Computed values

Calculations on the band of the antisymmetric Si-O stretch of O bonded to La and two Si (one mode per cell) at the reacting site after the step La-O-H* + HfCl4 → La-O-HfCl3* + HCl (earlier: LaCp3 binds at O-H and loses Cp as CpH, then H2O replaces the grafted group's Cp with OH, releasing CpH (twice)) on hydroxylated (101) face of α-cristobalite SiO2 with 4.9 OH nm⁻² present as single silanols (computational cell 1.6 nm² in area) with rev-vdW-DF2 (remark: such values missed their lab check in r2SCAN+rVV10; the product may have lower forms) yield a ν̃_harm of 1023 cm-1.

Calculations on the N_O–Al_Hf center in hafnium oxide HfO2 in Pca2_1 (charge +1, at a 3-fold site of O, C1 symmetry, local vibrational mode: the only one, mainly a stretch of O-N) with RPBE at r²SCAN's lattice (remark: its lab check passed, but had no case like this) yield a ν_harm of 905 cm-1.

With r²SCAN+rVV10, we obtain for the band of the Si-H stretch of SiH2 bonded to N and O (the lower in wavenumber of 2 such; one mode per cell) at the reacting site before the step O-SiH2(NEt2)* + H2O → O-SiH2(OH)* + HNEt2 (earlier: SiH2(NEt2)2 binds at O-H and loses NEt2 as HNEt2) on amorphous InGaZnO4 surface with 6.9 OH groups per nm² (computational cell 1.2 nm² in area) (remark: such values missed their lab check in r2SCAN+rVV10; one small patch, and a learned potential made the glass) a ν̃_harm of 2127 cm-1, an anharmonic frequency (Morse estimate) of 2048 cm-1 and a harmonic frequency with H replaced by D of 1527 cm-1.

With HSE06-D3(BJ), we obtain for the band of the Si-N stretch of NH2 bonded to Si (one mode per cell) at the reacting site after the step N-H* + SiMe3Cl → N-SiMe2Cl* + CH4 on β-Si3N4(0001) with 6.0 NH2 and 6.0 NH per nm² (1.5 nm² cell) (remark: such values missed their lab check in r2SCAN+rVV10; the product may have lower forms) a ν̃_harm of 863 cm-1.

Calculations on the F_i–S_N center in gallium nitride GaN (charge 0, Cs symmetry, local vibrational mode: the 2nd highest of 7, mostly of atoms other than the defect's F) with DFT (r2SCAN) (remark: may lie within the host's longitudinal optical band) yield a ν_harm of 780 cm-1.

With RPBE at r²SCAN's lattice, we obtain for the C_As–As_B center in cubic BAs in F-43m (charge -1, C3v symmetry, local vibrational mode: the highest of 4, 2-fold degenerate) (remark: the cell may be too small; may depend on the cell's size and k-points) a ν_harm of 859 cm-1.

Calculations on the band of the antisymmetric B-H stretch of BH3 bonded to Si (one mode per cell) at the reacting site after the step B2H6(g) → BH3* + BH3(g) (at two neighbouring top atoms (bare Si and bare Si)) on H-terminated Si(111) (apart from the reaction site) (computational cell 1.2 nm² in area) with r²SCAN+rVV10 (remark: the product may have lower forms) yield a ν̃_harm of 2501 cm-1, an anharmonic frequency (Morse estimate) of 2397 cm-1 and a harmonic frequency with H replaced by D of 1863 cm-1.

Calculations on a gain peak (mostly the up-and-down vibration of H bonded to three Mo) in the infrared difference spectrum (after less before, reacting groups only, field normal to the surface, 20 cm-1 line width) of the step NH3 → NH2* + H* (NH3 dissociates at a bond to H) on Mo(110)-(2×1)-O surface, 0.5 ML O in threefold hollows (computational cell 1.1 nm² in area) with r²SCAN+rVV10 (remark: such values missed their lab check in r2SCAN+rVV10; the product may have lower forms) yield a ν̃_harm of 1348 cm-1.

Calculations on a gain peak (mostly the antisymmetric C-H stretch of CH3 bonded to Si) in the infrared difference spectrum (after less before, reacting groups only, field normal to the surface, 20 cm-1 line width) of the step SiMe3Cl → SiMe3* + Cl* on clean α-Al2O3(0001) surface (computational cell 1.4 nm² in area) with r²SCAN+rVV10 (remark: such values missed their lab check in r2SCAN+rVV10; other bonds also changed, which the equation doesn't show; the product may have lower forms) yield a ν̃_harm of 3074 cm-1.

Calculations on the Si_Ga–Mg_Ga center in monoclinic Ga2O3 (charge 0, at a 6-fold site of Ga and a 4-fold site of Ga, C1 symmetry, local vibrational mode: the 2nd highest of 4, mainly a stretch of O-Si) with PBEsol at r²SCAN's lattice (remark: its lab check passed, but had no case like this) yield a ν_harm of 861 cm-1.

Calculations on the H_i–Se_S center in 2H-MoS2 in P6_3/mmc (2H polytype, at the measured lattice, charge -1, Cs symmetry, local vibrational mode: the highest of 3, mainly a stretch of S-H) with hybrid DFT (HSE06) (remark: rough, as the stretch pulls hard on its neighbours) yield a ν_harm of 1949 cm-1.

With r²SCAN+rVV10, we obtain for the band of the Pt-C stretch of CH3 bonded to Pt (mixed with the skeletal bend at C bonded to three C and Pt; skeletal bend at CH bonded to two C, Pt and Ru; one mode per cell) at the reacting site after the step Pt(MeCp)Me3 → C9H15Pt* + H* (Pt(MeCp)Me3 dissociates at a C-H bond of the ring's methyl) on bare ruthenium (0001) substrate (computational cell 1.0 nm² in area) (remark: such values missed their lab check in r2SCAN+rVV10; the product may have lower forms) a ν̃_harm of 585 cm-1 and a harmonic frequency with H replaced by D of 549 cm-1.

Calculations on Ag on Cd's site next to P on Te's site in zinc-blende CdTe in F-43m (charge +2, Cs symmetry, local vibrational mode: the 2nd highest of 4) with PBEsol at r²SCAN's lattice (remark: the structure may be metastable in r2SCAN) yield a vibrational wavenumber in the harmonic approximation using a cell with 64 sites and a single k point of 267 cm-1.

With HSE06 at r²SCAN's lattice, we obtain for Si_La in hexagonal La2O3 in P-3m1 (charge +1, nearly C3v symmetry, local vibrational mode: the 3rd highest of 3, mainly a stretch of O-Si) (remark: its lab check passed, but had no case like this) a ν_harm of 787 cm-1.

Calculations on the Si_As–Se_As center in gallium arsenide GaAs (charge 0, Cs symmetry, local vibrational mode: the 2nd highest of 3) with RPBE at r²SCAN's lattice yield a vibrational wavenumber in the harmonic approximation using a cell with 64 sites and a single k point of 405 cm-1.

Calculations on the band of the bend of SiH bonded to two C and Si (the higher in wavenumber of 2 such; one mode per cell) beside the reacting site before the step C2H2(g) → C2H2* (at the two atoms of one dimer (bare Si and bare Si)) on 3C-SiC(001)-2×1, otherwise H-covered (computational cell 1.5 nm² in area) with DFT-PBEsol (remark: less sure, as it couples to atoms that were held) yield a ν̃_harm of 695 cm-1.

Calculations on H_i in cubic Sc2O3 in Ia-3 (charge -1, C3 symmetry, local vibrational mode: the highest of 2, 2-fold degenerate) with RPBE at r²SCAN's lattice yield a vibrational wavenumber in the harmonic approximation using a cell with 80 sites and a single k point of 1245 cm-1.

Calculations on the band of the scissor of NH2 bonded to Al (mixed with the scissor of NH2 bonded to Hf; 4 modes per cell) at the reacting site before the step N-H* + N-Hf(NH2)3* → (N)2Hf(NH2)2* + NH3 (earlier: HfCl4 binds at N-H and loses Cl as HCl, then NH3 replaces the grafted group's Cl with NH2, releasing HCl (three times)) on AlN(10-10) with 1 ML NH2 atop surface Al and 1 ML H atop surface N (one per site) (computational cell 0.9 nm² in area) with r²SCAN+rVV10 yield a harmonic freq. (intensity-weighted avg.) of 1563 cm-1 and a harmonic frequency with H replaced by D of 1158 cm-1.

With rev-vdW-DF2, we obtain for the band of the C-O stretch of CO bonded to Mo (the higher in wavenumber of 2 such; one mode per cell) at the reacting site after the step Mo(CO)6 → Mo(CO)5* + CO* on bare aluminum (111) substrate (computational cell 1.1 nm² in area) (remark: such values missed their lab check in r2SCAN+rVV10; the product may have lower forms) a ν̃_harm of 2042 cm-1.

With HSE06 at r²SCAN's lattice, we obtain for interstitial C next to interstitial H in C in Fd-3m (charge 0, Cs symmetry, local vibrational mode: the 2nd highest of 7, shared by the defect's C and H) a ν_harm of 1886 cm-1.

With HSE06 at r²SCAN's lattice, we obtain for the Si_Y–N_O center in bixbyite Y2O3 (charge 0, C1 symmetry, local vibrational mode: the 3rd highest of 4) (remark: its lab check passed, but had no case like this) a ν_harm of 703 cm-1.

With DFT-PBEsol, we obtain for the band of the torsion of SH bonded to Zn (mixed with the torsion of SH2 bonded to Zn; one mode per cell) at the reacting site before the step S-H* + MoO2Cl2 → S-MoO2Cl* + HCl on one-third dissociated H2S monolayer on zinc-blende ZnS(110) (one molecule per surface Zn, fragments SH and H) (computational cell 1.2 nm² in area) (remark: less sure, as it couples to atoms that were held) a ν̃_harm of 455 cm-1.

With rev-vdW-DF2, we obtain for the band of the in-plane vibration of H bonded to three Rh (the higher in wavenumber of 2 such; one mode per cell) at the reacting site before the step NMe2* + H* → HNMe2 (earlier: HNMe2 dissociates at a bond to H) on bare Rh(111) (1.0 nm² cell) (remark: such values missed their lab check in r2SCAN+rVV10) a ν̃_harm of 810 cm-1.

Calculations on the band of the bend of OH bonded to Hf and Zr (mixed with the Hf-O stretch of OH bonded to Hf and Zr; the lower in wavenumber of 2 such; one mode per cell) at the reacting site after the step O-H* + HfCl4 → O-HfCl3* + HCl on hydroxylated monoclinic ZrO2(-111), with 4.5 bridging OH per nm² (1.3 nm² cell) with rev-vdW-DF2 (remark: such values missed their lab check in r2SCAN+rVV10; the product may have lower forms) yield a ν̃_harm of 473 cm-1.

With r²SCAN+rVV10, we obtain for the band of the symmetric Ir-Al stretch of Al bonded to two C and three Ir (one mode per cell) at the reacting site before the step Cl* + AlMe2* → AlMe2Cl (earlier: AlMe2Cl monomer dissociates at its bond to Cl) on bare iridium (111) substrate (computational cell 1.0 nm² in area) (remark: such values missed their lab check in r2SCAN+rVV10) a ν̃_harm of 307 cm-1 and a harmonic frequency with H replaced by D of 291 cm-1.

Calculations on the H_i–K_Sn center in α-SnO in P4/nmm (charge 0, C1 but nearly Cs symmetry, local vibrational mode: the highest of 3, mainly a stretch of O-H) with DFT (r2SCAN) (remark: the structure may be metastable in r2SCAN) yield a ν_harm of 3387 cm-1, a wavenumber ν̃ in the harmonic approximation for ²H on the defect's H site of 2468 cm-1 and a harmonic frequency ω with an O atom 0.98 Å away from the defect's H labeled as ¹⁸O instead of ¹⁶O of 3375 cm-1.